Simulation summary

When a Cl atom (bonded to Al and 2 Ru of the surface) of reacted ClF3 (split into Cl (on Al and Ru), F (on Al and Ru) and 2 × F (on Al)) on pristine RuAl(110) (surface coverage 1.00 nm⁻²) is calculated with r2SCAN+rVV10 (remark: other products may be lower), the Cl–Al bond length to the surface is 2.33 Å, the shortest Cl–Ru_surf bond distance is 2.53 Å, the length of the longest bond from chlorine to surface ruthenium is 2.54 Å and the perpendicular height above the outermost heavy atom of the adsorbate-free substrate is 1.9 Å.
When a Cl atom (bonded to Al of the surface) of reacted SiHCl3 (split into Cl2H2OSi (with OH from the slab, with no bond to the surface) and Cl (on Al)) on amorphous Al2O3 with 7.2 OH per nm² (coverage 0.90 per nm²) is calculated with r2SCAN+rVV10 (remark: one small patch, and a learned potential made the glass; the surface is metastable, as it has a lower form; other products may be lower), the Cl–Al bond length to the surface is 2.16 Å and the perpendicular height above the outermost heavy atom of the adsorbate-free substrate is 0.3 Å.
When a Cl atom (bonded to Al and 2 Ni of the surface) of reacted PCl3 (split into P (on Al and Ni) and 3 × Cl (on Al and Ni)) on bare NiAl(110) (coverage 1.08 per nm²) is calculated with r2SCAN+rVV10 (remark: other products may be lower), the Cl–Al bond length to the surface is 2.33 Å, the shortest Cl–Ni_surf bond distance is 2.34 Å, the length of the longest bond from chlorine to surface nickel is 2.52 Å and the perpendicular height above the outermost heavy atom of the adsorbate-free substrate is 1.7 Å.
We ran r2SCAN+rVV10 on a Cl atom (in CH3AlCl; bonded to Al) of reacted AlMe2Cl (split into CH3AlCl (on O) and CH3 (on Si)) on a-SiO2 (4.1 F/nm²) (surface coverage 0.69 nm⁻²) (remark: one small patch, and a learned potential made the glass; the surface is metastable, as it has a lower form; other products may be lower) and found that its Cl-Al bond distance is 2.13 Å and its perpendicular height above the outermost heavy atom of the adsorbate-free substrate is 0.5 Å.